DFT (r2SCAN) gives Au2RhNb2 (#71) a d_NN(Nb–Nb) of 2.71 angstrom, a d_NN(Nb–Rh) of 2.82 angstrom and a d_NN(Rh–Au) of 2.84 angstrom. DFT (r2SCAN) gives AgSr2Ba6 (#187) a d_NN(Ba–Ag) of 3.38 angstrom, a d_NN(Ba–Ba) of 4.05 angstrom and a d_NN(Ba–Sr) of 4.39 angstrom. r²SCAN+rVV10 gives MnY3Te (#11) a d_NN(Mn–Mn) of 2.45 angstrom, a d_NN(Y–Mn) of 3.01 angstrom and a d_NN(Y–Te) of 3.15 angstrom. r²SCAN+U gives CuCaBa3Si6O17 (#40) a d_NN(Si–O) of 1.57 angstrom, a d_NN(Cu–O) of 1.93 angstrom, a d_NN(Ca–O) of 2.39 angstrom and a d_NN(Ba–O) of 2.62 angstrom.